## antiparallel-stacked bilayer SnS2 (AbC CbA), at +4% biaxial strain, sites lettered from the bottom, anions in capitals
rev-vdW-DF2 results
remark: not checked against measurements; sensitive to the choice of valence shells
energy relative to AbC AcB stacking: 104.44 meV per unit cell
interlayer spacing between the facing atomic planes: 3.732 Å